Simulation summary

[a learned potential, on a structure that the potential relaxed and DFT didn't] ErHg2In [No. 225]: V_MLIP (MLIP-relaxed geometry, not DFT-relaxed) = 22.51 Å³ per atom, E_f (MLIP energy and geometry, not DFT-relaxed) = -0.434 eV per atom, MLIP energy above competing phases (MLIP-relaxed structure, no DFT relaxation) = 49 meV atom⁻¹
[a learned potential, on a structure that the potential relaxed and DFT didn't] Cs3TaTe4 [No. 217]: V_MLIP (MLIP-relaxed geometry, not DFT-relaxed) = 45.78 Å³ per atom, E_f (MLIP energy and geometry, not DFT-relaxed) = -0.941 eV per atom, MLIP energy above competing phases (MLIP-relaxed structure, no DFT relaxation) = 61 meV atom⁻¹